Calculated properties

Crystal, Symmetry, Method, Result, observed
BaCu2Se2, Pnma, r²SCAN+rVV10, mass per unit volume 6.59 g/cm³; energy relative to the most stable decomposition products -6 meV/atom; cohesive energy 4.24 eV per atom, -
orthorhombic Gd7 Ni2 Te2, Imm2, DFT-r2SCAN, mass per unit volume 8.11 g/cm³; energy relative to the most stable decomposition products 8 meV/atom; cohesive energy 4.52 eV per atom; DOS at EF 0.77 per eV per atom, -
orthorhombic K2 O5 Zr2, Pnna, r²SCAN+rVV10, mass per unit volume 4.16 g/cm³; energy relative to the most stable decomposition products 16 meV/atom; cohesive energy 6.23 eV per atom, "density = 4.08 g/cm³ (β, single crystal, X-ray density)"
NiAsSe, P213, DFT-r2SCAN, mass per unit volume 7.09 g/cm³; energy relative to the most stable decomposition products -12 meV/atom; cohesive energy 3.66 eV per atom; DOS at EF 0.52 per eV per atom, "NiAsSe (jolliffeite, Pa-3): density = 7.1 g/cm³ (calculated from X-ray cell)"